When hexagonal ZnS (input structure: wurtzite (B4)) is calculated with DFT (PBEsol), the energy relative to the Cm structure is 1.57 meV/atom.
We ran r2SCAN+rVV10 on rock-salt GeC in Fm-3m (remark: doubtful: it includes the strain energy of another functional's geometry) and found that its energy relative to the Cm structure is 509.7 meV/atom.
When Ta2O5 in I4/mmm, tetragonal is calculated with BLYP, the energy relative to the Cm structure is 10.72 meV/atom.
We ran PET-MAD-S 1.6 (machine-learned potential) on Ag3In in P-6m2, hexagonal and found that its energy relative to the Cm structure is 30.97 meV/atom.
When CoAl in R-3m, rhombohedral is calculated with r2SCAN meta-GGA (remark: doubtful: it includes the strain energy of another functional's geometry), the energy relative to the Cm structure is 127.0 meV/atom.
We ran WC on MgZnO2 in P3m1 (remark: doubtful: it includes the strain energy of another functional's geometry) and found that its energy relative to the Cm structure is 1.15 meV/atom.
We ran DFT-LDA on TiVO4 in I-4m2, tetragonal (remark: doubtful: it includes the strain energy of another functional's geometry) and found that its energy relative to the Cm structure is 8.83 meV/atom.
When moissanite-6H (SiC) is calculated with DFT (PBE), the energy relative to the Cm structure is -583.4 meV/atom.
When CuPt-ordered InGaAs2 in R3m is calculated with DFT (PBE), the energy relative to the Cm structure is 13.29 meV/atom.
We ran PET-OMAD-S (machine-learned potential) on ordered Sn0.5Ge0.5 in P6_3mc, hexagonal and found that its energy relative to the Cm structure is -39.04 meV/atom.
When ordered InP0.5As0.5 in P-4m2, tetragonal is calculated with DFT (PBE), the energy relative to the Cm structure is 1.62 meV/atom.
We ran TPSS on ordered ZnS0.5Se0.5 in R3m, rhombohedral (remark: doubtful: it includes the strain energy of another functional's geometry) and found that its energy relative to the Cm structure is 4.80 meV/atom.
We ran r2SCAN meta-GGA on zinc-blende Si0.5Ge0.5 (remark: doubtful: it includes the strain energy of another functional's geometry) and found that its energy relative to the Cm structure is 9.63 meV/atom.
We ran rev-vdW-DF2 on TlSe-type InGaSe2 in I4/mcm (remark: doubtful) and found that its energy relative to the Cm structure is 8.15 meV/atom.
We ran DFT (PBEsol) on orthorhombic LaYO3 in Pnma, orthorhombic (relaxed from Pna2_1) (remark: doubtful: it includes the strain energy of another functional's geometry) and found that its energy relative to the Cm structure is -18.89 meV/atom.
When Pb2ZrHfO6 in R3m is calculated with RPBE (remark: doubtful: it includes the strain energy of another functional's geometry), the energy relative to the Cm structure is 0.98 meV/atom.
We ran DFT (PBE) on SiO2 in P6_222, hexagonal and found that its energy relative to the Cm structure is 0.09 meV/atom.
When CuZr in Pm-3m is calculated with PET-MAD-S 1.6 (machine-learned potential), the energy relative to the Cm structure is 51.65 meV/atom.
We ran DFT (PBEsol) on LiAgF2 in R-3m, rhombohedral and found that its energy relative to the Cm structure is -57.32 meV/atom.
We ran DFT (PBE) on ordered CdSe0.25Te0.75 in Pmm2, orthorhombic and found that its energy relative to the Cm structure is -5.73 meV/atom.
When ilmenite-type CdSnO3 is calculated with SevenNet-l3i5 (machine-learned potential), the energy relative to the Cm structure is -121.5 meV/atom.
When ilmenite ZnSnO3 is calculated with DFT (PBEsol) (remark: doubtful), the energy relative to the Cm structure is -137.6 meV/atom.
When ordered AlP0.5As0.5 in P-4m2, tetragonal is calculated with DFT (PBEsol), the energy relative to the Cm structure is -0.47 meV/atom.
We ran SevenNet-0 (machine-learned potential) on GaAl in Pm-3m and found that its energy relative to the Cm structure is 37.80 meV/atom.
We ran PW91 on HfCu in R-3m, rhombohedral (remark: doubtful: it includes the strain energy of another functional's geometry) and found that its energy relative to the Cm structure is 267.7 meV/atom.
We ran RPBE on CuAu-ordered Ga0.5Al0.5N (remark: doubtful: it includes the strain energy of another functional's geometry) and found that its energy relative to the Cm structure is 8.97 meV/atom.
We ran DFT (PBE) on ordered Si0.5Sn0.5 in P6_3mc, hexagonal and found that its energy relative to the Cm structure is -173.5 meV/atom.